Formula, Case, Theory, ⟨d(C–Pt)⟩ for bonds to the surface [Å], Mean Bader charge summed over the atoms of a molecule's largest adsorbed fragment [e], "Change in the surface-normal dipole moment per cell compared with the uninhibited surface, positive if its positive end is on the vacuum side [e Å]"
bare Pt(111) surface, "full inhibitor layer of 3-hexyne (bound by hexyne → C6H9* + ½ H2), 1.67 nm² periodic slab, molecular surface concentration 3.0 nm⁻²", r2SCAN+rVV10, 2.10, -0.19, 2.10